DFT results

willemite-II Si3N4, +2% biaxial strain in the (001) plane, other dimensions held / PBE0@PBE / calculated band gap: 6.08 eV [lab value: unstrained Si3N4 (amorphous): band gap = 5.0 eV (stoichiometric)]
Ni2PdPtSi4 (Pm) / SevenNet-l3i5 (machine-learned potential) / average volume per atom: 13.6 Å^3/atom
GeSi2N4 (P2_1/m), +2.4% uniaxial strain along [001], other dimensions held / DFT (PBE) (remark: doubtful) / ΔE vs. the undeformed cell: 7.150 meV per atom
MoAsBr (R3m), at 1 GPa / PBEsol0 / calculated min. direct gap: 2.083 eV
pyrochlore Mn2Y2O7, no spin / PBE+U (remark: doubtful: it includes the strain energy of another functional's geometry) / total energy relative to the ferromagnetically initialized calculation: 2952 meV per Mn atom
Ga4B2N3Sb3 (Cm) / PET-MAD-S 1.6 (machine-learned potential) / average volume per atom: 17.0 Å^3/atom
Sr2ZrTiO6 (I4/m), at 6 GPa / DFT (PBE) / volumetric change: -3.532 %
Ge / SevenNet-l3i5 (machine-learned potential) / bulk modulus: 60 GPa [lab value: bulk modulus = 77 GPa (experimental reference value)]